AgZn₆AlTe₂S₆ [Cm, no. 8] by r2SCAN meta-GGA => change of the gap with temperature near 300 K at a fixed lattice, with r2SCAN's phonons -0.387 meV/K
ordered Mg₀.₂₅Zn₀.₇₅O [Pmn2₁, no. 31] by r2SCAN meta-GGA => change of the gap with temperature near 300 K at a fixed lattice, with r2SCAN's phonons -0.429 meV/K
ZnO [F-43m] by r2SCAN meta-GGA => change of the gap with temperature near 300 K at a fixed lattice, with r2SCAN's phonons -0.383 meV/K
Lu₂Y₂C₃ [I2₁3, no. 199] by r2SCAN meta-GGA => change of the gap with temperature near 300 K at a fixed lattice, with r2SCAN's phonons -0.144 meV/K
AcTaO₄ [I4₁/a, no. 88] by r2SCAN meta-GGA => change of the gap with temperature near 300 K at a fixed lattice, with r2SCAN's phonons -1.440 meV/K